Calculated properties

## TiMo in Pmmn, neutral antisite Ti on the Mo sublattice (Ti_Mo) (8-fold site), titanium-rich, 32 atoms/cell
mBEEF results
remark: doubtful: it includes the strain energy of another functional's geometry
formation energy E_f: 0.30 eV

## Si6C5Ge in C222, neutral Si vacancy (4-fold site), 48-atom cell, from the pure elements
SevenNet-0+D3(BJ) (machine-learned potential) results
formation energy E_f: 4.34 eV

## Ba2Au3InGa4 in P-4m2, neutral antisite Ga on the Au sublattice (Ga_Au) (4-fold site), 30 atoms per supercell, pure elements as reference
r²SCAN results
formation energy E_f: 0.19 eV

## MoCuAl2 in P4/mmm, neutral Mo vacancy, 32-atom cell, from the pure elements
HSE06 results
remark: doubtful: it includes the strain energy of another functional's geometry
formation energy E_f: 0.45 eV

## CaLa3Ti4O12 in Pm, neutral vacancy on the O sublattice (V_O) (site 2 of 8), 40 atoms per supercell, pure elements as reference
MACE-MPA-0 (machine-learned potential) results
formation energy E_f: 6.29 eV

## UAsSb in P4/nmm, neutral Sb-on-As antisite, 24-atom cell, from the pure elements
SOGGA11 results
remark: doubtful: it includes the strain energy of another functional's geometry
formation energy E_f: 1.26 eV

## NbWMo6 in P4/mmm, neutral antisite Nb on the W sublattice (Nb_W), 32 atoms per supercell, pure elements as reference
r²SCAN results
formation energy E_f: -0.37 eV

## CuInTe2 in R3m, neutral vacancy on the Te sublattice (V_Te) (next to 3 Cu and 1 In), 28 atoms per supercell, pure elements as reference
HSE06 results
remark: doubtful: it includes the strain energy of another functional's geometry
formation energy E_f: 1.18 eV

## Ca2Ir2GeSi in P4mm, neutral vacancy on the Si sublattice (V_Si), 24 atoms per supercell, pure elements as reference
MACE-MPA-0 (machine-learned potential) results
formation energy E_f: 3.10 eV

## ScNi4Ga in F-43m, neutral vacancy on the Ga sublattice (V_Ga), 24 atoms per supercell, pure elements as reference
PET-OMat-S (machine-learned potential) results
formation energy E_f: 2.02 eV

## Sc2S in P63mc, neutral Sc vacancy (site 2 of 2), 24-atom cell, Sc-rich
r²SCAN results
formation energy E_f: 2.21 eV

## Ca3Pd2Au in Cmmm, neutral vacancy on the Au sublattice (V_Au), 24 atoms per supercell, pure elements as reference
HSE06 results
remark: doubtful: it includes the strain energy of another functional's geometry
formation energy E_f: 1.34 eV

## SrY3Zn4 in P4/mmm, neutral vacancy on the Y sublattice (V_Y) (site 2 of 3), 32 atoms per supercell, pure elements as reference
PBEsol results
formation energy E_f: 1.88 eV

## ordered W0.75Mo0.25O2 in Cm, neutral vacancy on the W sublattice (V_W) (site 1 of 3), 36 atoms per supercell, pure elements as reference
AM05 results
remark: doubtful: it includes the strain energy of another functional's geometry
formation energy E_f: 0.77 eV

## YZr2Pt9 in P4/mmm, neutral vacancy on the Pt sublattice (V_Pt) (site 3 of 4), 24 atoms per supercell, pure elements as reference
r²SCAN results
formation energy E_f: 2.31 eV

## CaMg14Zr in P4/mmm, neutral antisite Ca on the Mg sublattice (Ca_Mg) (site 4 of 5), 32 atoms per supercell, pure elements as reference
r²SCAN-L results
remark: doubtful: it includes the strain energy of another functional's geometry
formation energy E_f: 0.21 eV

## Mo3Ge4Si2 in C2/m, neutral vacancy on the Ge sublattice (V_Ge) (next to 3 Ge, 5 Mo and 2 Si), 27 atoms per supercell, pure elements as reference
HSE06 results
remark: doubtful: it includes the strain energy of another functional's geometry
formation energy E_f: 2.85 eV

## CsRhSe2 in R3m, neutral Cs vacancy, 28-atom cell, from the pure elements
WC results
remark: doubtful: it includes the strain energy of another functional's geometry
formation energy E_f: 1.72 eV

## NaSr4B3N6 in Im-3m, neutral Sr interstitial (Sr_i), 28 atoms per supercell, pure elements as reference
PET-OMat-S (machine-learned potential) results
formation energy E_f: 5.57 eV

## In6AlAs6Sb in R3m, neutral H interstitial, 42-atom cell, from the pure elements
r²SCAN results
formation energy E_f: 1.01 eV

## CsRbY2Se4 in P-6m2, neutral antisite Rb on the Cs sublattice (Rb_Cs), 32 atoms per supercell, pure elements as reference
LDA results
remark: doubtful: it includes the strain energy of another functional's geometry
formation energy E_f: 0.21 eV

## Ca4Au5Si3 in Cm, neutral vacancy on the Ca sublattice (V_Ca) (next to 7 Au, 4 Ca and 5 Si), 36 atoms per supercell, pure elements as reference
PBEsol results
formation energy E_f: 2.95 eV

## PtAu3 in Pmm2, neutral C interstitial defect (C_i), platinum-rich, 32 atoms/cell
LDA results
remark: doubtful: it includes the strain energy of another functional's geometry
formation energy E_f: 2.16 eV

## Zr4MoIn3 in P4/mmm, neutral vacancy on the In sublattice (V_In) (13-fold site), 32 atoms per supercell, pure elements as reference
r²SCAN+D3(BJ) results
formation energy E_f: 1.88 eV